SnZrPb₂O₆ [No. 38]
functional: DFT-PBE
volume per atom: 14.6 Å3/atom

MgSnZn2O4 [P-42m], +0.8% uniaxial strain along [001]
functional: DFT-PBE
volume per atom: 14.0 Å3/atom

GeC5 [P3m1], -1.2% biaxial strain in the (0001) plane
functional: PET-OMat-S (machine-learned potential)
volume per atom: 7.6 Å3/atom

HfTiGe2Si2 [F222], +2.4% biaxial strain in the (001) plane, other dimensions held
functional: DFT-PBEsol
density of states N(E) averaged over approximately EF ± 0.2 eV: 0.355 states/eV per atom
elastic strain energy: 15.94 meV per atom
average in-plane normal stress (+ tensile, − compressive): 6.365 GPa